Calculated properties

At the PBEsol level, arsenopyrite iron arsenide sulfide(001) (10.5 Å slab) (remark: doubtful) shows an electron work function of 4.9 eV.
At the PBEsol level, VWN2(100) [Imm2, No. 44] (7.0 Å slab) shows an average nearest-neighbor distance of 2.038 Å, a film thickness (nucleus to nucleus) of 5.415 Å and a separation of the closest pair of atoms of 1.965 Å.